Li6CrF8 [I4/mmm]
functional: r2SCAN+U
remark: the magnetic order is undecided
largest local moment: 3.08 Bohr magnetons
magnetic polarization J: 0.33 T
min(E_non-FM) − EFM: 0.0 meV per magnetic atom

Co5Pt4 [#225]
functional: r²SCAN
largest local moment: 2.11 Bohr magnetons
magnetic polarization J: 1.08 T
abs(P(EF)): 58 %
min(E_non-FM) − EFM: 54 meV per magnetic atom

Mg2IrTcO6 [#7]
functional: r²SCAN
largest local moment: 1.50 Bohr magnetons
magnetic polarization J: 0.00 T
abs(P(EF)): 0.00 %
min(E_non-FM) − EFM: -24.3 meV per magnetic atom

NiGaAlO4 [Imma]
functional: r2SCAN+U+rVV10
largest local moment: 1.67 Bohr magnetons
magnetic polarization J: 0.00 T
min(E_non-FM) − EFM: -36 meV per magnetic atom